First-principles data

crystal & case & functional & remark & result \\
\hline
amorphous ternary oxide containing indium and gallium in a mole ratio of 2 to 1 & Ga atom (bonded to 5 O; 3.81 Å from the defect) at an O vacancy holding one H (charge +1; as H on metal; the missing O was bonded to 4 In; nearest metals In at 2.0 Å, In at 2.2 Å, In at 2.3 Å, In at 2.6 Å and In at 3.6 Å) & HSE06 on r2SCAN geometries & such values missed their lab check; a learned potential made the glass; the sign means little, as η is near 1 & quadrupole coupling C_Q of ⁷¹Ga -7.3 MHz \\
a-Ga$_{2}$O$_{3}$ & Ga atom (bonded to 4 O at 1.83 to 1.95 Å), undefected host, quenched structure no. 5 & HSE06 on r2SCAN geometries & such values missed their lab check; a learned potential made the glass & quadrupole coupling C_Q of ⁷¹Ga 20.1 MHz \\
amorphous Ga-Zn oxide (Ga:Zn = 5:1) & Ga atom (neighbours O at 1.87, 1.87 and 1.95 Å; H at 1.56 Å; nearest metal Ga at 3.03 Å; 1.56 Å from the defect) at an O vacancy holding one H (charge +1; as H on metal; the missing O was bonded to 2 Ga and 1 Zn; nearest metals Ga at 1.8 Å, Ga at 2.2 Å, Zn at 2.4 Å, Ga at 2.9 Å and Ga at 3.1 Å) & DFT-r2SCAN & such values missed their lab check; a learned potential made the glass & quadrupole coupling C_Q of ⁷¹Ga -23.0 MHz; field-gradient asymmetry η 0.63 \\
In-Ga-Zn oxide (amorphous, 1:4:1 metal atomic ratio) & Ga atom (bonded to 4 O at 1.79 to 1.91 Å), undefected host, quenched structure no. 5 & HSE06 on r2SCAN geometries & such values missed their lab check; a learned potential made the glass & quadrupole coupling C_Q of ⁷¹Ga -20.0 MHz \\
amorphous ternary oxide containing gallium and zinc in a mole ratio of 2 to 1 & Ga atom (bonded to 4 O at 1.80 to 1.90 Å) (the higher in coupling of 2 such), undefected host, quenched structure no. 6 & DFT-r2SCAN & such values missed their lab check; a learned potential made the glass & quadrupole coupling C_Q of ⁷¹Ga 24.1 MHz; field-gradient asymmetry η 0.88 \\
amorphous ternary oxide containing indium and gallium in a mole ratio of 1 to 1 & Ga atom (bonded to 5 O; 3.35 Å from the defect) at interstitial H (charge -1; as a hydroxyl; nearest metals In at 2.5 Å, In at 2.5 Å, In at 2.6 Å, In at 2.8 Å and Ga at 3.0 Å) & DFT-r2SCAN & such values missed their lab check; a learned potential made the glass; metals trap two of the electrons, and in HSE06 such forms are almost never as stable as charge +1; includes a lasting rearrangement of the glass & quadrupole coupling C_Q of ⁷¹Ga -31.2 MHz; field-gradient asymmetry η 0.62 \\
amorphous ternary oxide containing indium and gallium in a mole ratio of 1 to 5 & Ga atom (bonded to 4 O at 1.79 to 1.91 Å) (the lower in coupling of 2 such), undefected host, quenched structure no. 3 & DFT-r2SCAN & such values missed their lab check; a learned potential made the glass & quadrupole coupling C_Q of ⁷¹Ga -14.3 MHz; field-gradient asymmetry η 0.75 \\
amorphous In-Ga oxide (In:Ga = 1:2) & Ga atom (neighbours O at 1.90, 1.98, 2.04 and 2.04 Å; H at 1.57 Å; nearest metal Ga at 3.12 Å; 1.57 Å from the defect) at an O vacancy holding two H (charge 0; as two H on metals; the missing O was bonded to 1 In and 2 Ga; nearest metals Ga at 2.0 Å, Ga at 2.2 Å, In at 2.3 Å, Ga at 2.8 Å and Ga at 3.5 Å) & DFT-r2SCAN & such values missed their lab check; a learned potential made the glass & quadrupole coupling C_Q of ⁷¹Ga -20.9 MHz; field-gradient asymmetry η 0.39 \\
amorphous In-Ga-Zn oxide (In:Ga:Zn = 2:3:1) & Ga atom (bonded to 4 O; 3.24 Å from the defect) at interstitial H (charge +1; as a hydroxyl; nearest metals Ga at 2.4 Å, Ga at 2.5 Å, Ga at 3.2 Å, Ga at 3.2 Å and In at 3.5 Å) & LAK on r2SCAN geometries & such values missed their lab check; a learned potential made the glass; includes a lasting rearrangement of the glass & quadrupole coupling C_Q of ⁷¹Ga 22.3 MHz \\
amorphous Ga-Zn oxide (Ga:Zn = 1:1) & Ga atom (bonded to 4 O; 3.54 Å from the defect) at interstitial H (charge -1; as H on metal; nearest metals Zn at 1.7 Å, Zn at 1.7 Å, Ga at 2.6 Å, Ga at 3.0 Å and Zn at 3.4 Å) & DFT-r2SCAN & such values missed their lab check; a learned potential made the glass; the structure isn't a minimum in HSE06; usually not the lowest form at this charge & quadrupole coupling C_Q of ⁷¹Ga 16.5 MHz; field-gradient asymmetry η 0.62 \\